Computed values

crystal & symmetry & method & average net Bader charge per Tl atom [e] & average net Bader charge per Sr atom [e] & average net Bader charge per F atom [e] \\
\hline
SrTl2F8 & C2/m & r2SCAN & 1.99 & 1.76 & -0.72 \\